ZrTiTa2N4 (Pmm2), neutral N vacancy (next to 3 Ta, 1 Ti and 2 Zr), 32-atom cell, from the pure elements
functional: MS-PBEl
remark: doubtful: it includes the strain energy of another functional's geometry
defect formation enthalpy ΔHf: 2.54 eV

In₃Al₃P₂Sb₄ (P1), neutral V_{Sb} (site 3 of 4), 24-atom cell, from the pure elements
functional: r²SCAN
defect formation enthalpy ΔHf: 2.35 eV

Ba2CaBiO6 (R-3), neutral Ba vacancy, 30-atom cell, from the pure elements
functional: rev-vdW-DF2
remark: doubtful: it includes the strain energy of another functional's geometry
defect formation enthalpy ΔHf: 9.86 eV

CuTiZrS₄ (Imma), neutral V_{Ti}, 28-atom cell, from the pure elements
functional: r²SCAN
defect formation enthalpy ΔHf: 3.94 eV

Hf₂NbPd₉ (P4/mmm), neutral V_{Hf}, 24-atom cell, from the pure elements
functional: PBEsol
defect formation enthalpy ΔHf: 2.77 eV

orthorhombic SrGe₂, neutral V_{Ge} (site 2 of 3), 24-atom cell, Ge-rich
functional: r2SCAN+D3(BJ)-ATM
defect formation enthalpy ΔHf: 1.20 eV

Li2SnGeS4 (Cm), neutral Sn interstitial, 32-atom cell, from the pure elements
functional: r2SCAN+SOC
remark: doubtful: it includes the strain energy of another functional's geometry
defect formation enthalpy ΔHf: 2.48 eV

Zr2TiAu (P4/mmm), neutral Zr-on-Ti antisite, 32-atom cell, from the pure elements
functional: PBEsol
defect formation enthalpy ΔHf: 0.01 eV

Mn₂Ga₂S₅ (P3̄m1), neutral Hᵢ, 36-atom cell, from the pure elements
functional: HSE06
remark: not the ground state; doubtful: it includes the strain energy of another functional's geometry
defect formation enthalpy ΔHf: 1.80 eV

Ba3LaFe2O9 (P-3m1), neutral Ba vacancy (9-fold site), 30-atom cell, from the pure elements
functional: r2SCAN+rVV10
defect formation enthalpy ΔHf: 8.27 eV

Fe₁₃Ga₉ (C2/m), neutral Hᵢ, 44-atom cell, Fe-rich
functional: r²SCAN
defect formation enthalpy ΔHf: 0.55 eV

VMoPt₁₄ (P4/mmm), neutral vanadium-on-platinum antisite defect (site 5 of 5), 32-atom cell, from the pure elements
functional: HSE06
remark: doubtful: it includes the strain energy of another functional's geometry
defect formation enthalpy ΔHf: -1.84 eV

Rb₂Si₂Se₅ (C2/c), neutral V_{Se} (site 3 of 6), 36-atom cell, from the pure elements
functional: LDA
remark: doubtful: it includes the strain energy of another functional's geometry
defect formation enthalpy ΔHf: 1.53 eV

Nb6InS8 (P3), neutral S vacancy (site 2 of 4), 30-atom cell, from the pure elements
functional: r2SCAN+SOC
remark: doubtful: it includes the strain energy of another functional's geometry
defect formation enthalpy ΔHf: 3.50 eV

Sr₂AuZn₃ (Fmmm), neutral V_{Zn} (site 1 of 2), 36-atom cell, from the pure elements
functional: r2SCAN+SOC
remark: doubtful: it includes the strain energy of another functional's geometry
defect formation enthalpy ΔHf: 0.71 eV

RhPt5Zn6 (P2/m), neutral Pt vacancy (next to 4 Pt and 8 Zn), 24-atom cell, from the pure elements
functional: PBEsol
defect formation enthalpy ΔHf: 1.42 eV

PdAg₃ (P6₃/mmc), neutral Ag_{Pd}, 24-atom cell, Pd-rich
functional: PET-MAD-S 1.6 (machine-learned potential)
defect formation enthalpy ΔHf: 0.24 eV

BaAlBO₃F₂ (P6₃/m), neutral V_{F}, 48-atom cell, from the pure elements
functional: HSE06
defect formation enthalpy ΔHf: 6.64 eV

SnSi₁₁ (C222), neutral V_{Sn}, 48-atom cell, Si-rich
functional: HSE06
remark: doubtful: it includes the strain energy of another functional's geometry
defect formation enthalpy ΔHf: 4.54 eV

Cu₂ZnSnSe₂Te₂ (Fmm2), neutral Zn_{Cu}, 32-atom cell, from the pure elements
functional: PET-OMat-S (machine-learned potential)
defect formation enthalpy ΔHf: -0.41 eV

CsCu₄S₃ (P4/mmm), neutral V_{Cu}, 32-atom cell, from the pure elements
functional: PBEsol
defect formation enthalpy ΔHf: 0.39 eV

Ba₄CaAl₅Sn (P6̄m2), neutral V_{Ba} (14-fold site), 33-atom cell, from the pure elements
functional: LDA
remark: doubtful: it includes the strain energy of another functional's geometry
defect formation enthalpy ΔHf: 2.17 eV

Pb2Cd2SnSe5 (C2/m), neutral H interstitial, 30-atom cell, from the pure elements
functional: LDA
remark: doubtful: it includes the strain energy of another functional's geometry
defect formation enthalpy ΔHf: 0.95 eV

YAuAgAl (F4̄3m), neutral Ag_{Al}, 32-atom cell, from the pure elements
functional: TPSS
remark: doubtful: it includes the strain energy of another functional's geometry
defect formation enthalpy ΔHf: 0.54 eV

Ba2LaTaO6 (R-3), neutral La-on-Ba antisite, 30-atom cell, from the pure elements
functional: SCAN
remark: doubtful: it includes the strain energy of another functional's geometry
defect formation enthalpy ΔHf: 0.86 eV

MgO₈Cl₂ (P2₁/c), neutral V_{O} (site 4 of 4), 44-atom cell, from the pure elements
functional: HSE06
defect formation enthalpy ΔHf: 0.80 eV

Ta₂WMo₂ (Fmm2), neutral V_{Mo} (8-fold site), 35-atom cell, from the pure elements
functional: HSE06
remark: doubtful: it includes the strain energy of another functional's geometry
defect formation enthalpy ΔHf: 4.40 eV

Ca₄Au₃Sb (I4/mmm), neutral V_{Au} (14-fold site), 32-atom cell, from the pure elements
functional: PET-OMAD-S (machine-learned potential)
defect formation enthalpy ΔHf: 0.87 eV

Sc₄IrCu₂In (R3̄m), neutral V_{Ir}, 32-atom cell, from the pure elements
functional: SOGGA
remark: doubtful: it includes the strain energy of another functional's geometry
defect formation enthalpy ΔHf: 2.94 eV

ordered WS₀.₅Se₁.₅ (Imm2), neutral V_{Se} (site 3 of 3), 24-atom cell, from the pure elements
functional: OFR2
remark: doubtful: it includes the strain energy of another functional's geometry
defect formation enthalpy ΔHf: 2.96 eV

CoPt2Ni (Pmm2), neutral Pt vacancy (next to 4 Co, 2 Ni and 6 Pt), 32-atom cell, from the pure elements
functional: PET-OMat-S (machine-learned potential)
defect formation enthalpy ΔHf: 1.67 eV

Ru (R-3m), neutral H interstitial, 36-atom cell, from the pure elements
functional: r2SCAN+D3(BJ)-ATM+SOC
remark: doubtful: it includes the strain energy of another functional's geometry
defect formation enthalpy ΔHf: 0.24 eV